Calculated properties

Q: What does DFT (PBEsol) give for Pt8SeS7 (space group P1) (-1.6% uniaxial strain along [010])?
A: The E_strain is 1.716 meV atom⁻¹ and the uniaxial normal stress (compression negative) is -1.940 GPa.

Q: What does r2SCAN meta-GGA give for orthorhombic ordered Sc0.2Al0.8N (space group Immm) ((001) biaxial strain, ε = -2.4%) (remark: doubtful: two programs disagree under PBEsol)?
A: The E_strain is 21.78 meV atom⁻¹.

Task: estimate the rev-vdW-DF2 result for Hg2Zn3Te5 (space group I-4m2) (+1.5% biaxial strain in the (001) plane).
Answer: E_strain 1.964 meV atom⁻¹ and mean in-plane normal stress in the tension-positive convention 0.665 GPa

Task: estimate the PET-OMat-S (machine-learned potential) result for Nb5CrMn4 (space group P4/mmm) (-1.5% biaxial strain in the (001) plane).
Answer: E_strain 8.707 meV atom⁻¹ and mean in-plane normal stress in the tension-positive convention -6.507 GPa

Q: What does r2SCAN meta-GGA give for SrCu2O2 (space group I41/amd) (+1.5% biaxial strain in the (110) plane)?
A: The E_strain is 2.762 meV atom⁻¹.

Q: What does MACE-MPA-0 (machine-learned potential) give for orthorhombic Ca3SiO (space group Imma) (biaxially strained by -4.5% in the (010) plane, cell otherwise fixed)?
A: The E_strain is 44.13 meV atom⁻¹ and the mean in-plane normal stress in the tension-positive convention is -8.207 GPa.

Q: What does DFT (PBEsol) give for cubic intermetallic Co7Al (space group Fm-3m) (biaxially strained by +2.25% in the (001) plane, cell otherwise fixed)?
A: The E_strain is 13.75 meV atom⁻¹ and the mean in-plane normal stress in the tension-positive convention is 8.907 GPa.

Q: What does r2SCAN meta-GGA give for trigonal LaAgSeSO8 (space group P3m1) ((0001) biaxial strain, ε = -1.2%)?
A: The E_strain is 1.699 meV atom⁻¹ and the mean in-plane normal stress in the tension-positive convention is -1.249 GPa.

Q: What does PET-MAD-S 1.6 (machine-learned potential) give for rhombohedral molybdenum tin selenide (Mo15Sn2Se19) (space group R-3c) ((0001) biaxial strain, ε = -3%)?
A: The E_strain is 6.331 meV atom⁻¹ and the mean in-plane normal stress in the tension-positive convention is -1.577 GPa.

Q: What does r2SCAN meta-GGA give for tetragonal copper cadmium tin telluride (Cu2CdSnTe4) (space group I-42m) ((110) biaxial strain, ε = +2.4%)?
A: The E_strain is 9.190 meV atom⁻¹ and the mean in-plane normal stress in the tension-positive convention is 2.022 GPa.

Q: What does DFT (PBEsol) give for orthorhombic intermetallic Sr4AuZn3 (space group Pmm2) (biaxially strained by -3% in the (001) plane, cell otherwise fixed) (remark: doubtful)?
A: The E_strain is 12.36 meV atom⁻¹.

Q: What does DFT (PBEsol) give for α-AgSbS2 (space group C2/c) (-2.4% biaxial strain in the (100) plane)?
A: The E_strain is 3.931 meV atom⁻¹ and the mean in-plane normal stress in the tension-positive convention is -1.094 GPa.

Q: What does DFT (PBEsol) give for tetragonal intermetallic Zr3Au2In (space group P4/mmm) (+1% uniaxial strain parallel to [001]) (remark: doubtful)?
A: The E_strain is 0.612 meV atom⁻¹.

Q: What does DFT (PBEsol) give for rhombohedral ordered AlP0.2Sb0.8 (space group R3m) ((0001) biaxial strain, ε = +1%)?
A: The E_strain is 1.977 meV atom⁻¹ and the mean in-plane normal stress in the tension-positive convention is 1.169 GPa.

Task: estimate the TM result for face-centered tetragonal indium (+3% uniaxial strain parallel to [001]) (remark: doubtful: the k-mesh, or the interpolation on it, may be too coarse).
Answer: E_strain 4.254 meV atom⁻¹ and uniaxial normal stress (compression negative) 1.349 GPa

Task: estimate the r2SCAN meta-GGA result for tetragonal barium scandium tantalum oxide (Ba2ScTaO6) (space group P4/mmm) (uniaxial strain ∥ [001]: -1.5%, transverse dimensions constant).
Answer: E_strain 3.268 meV atom⁻¹ and uniaxial normal stress (compression negative) -4.393 GPa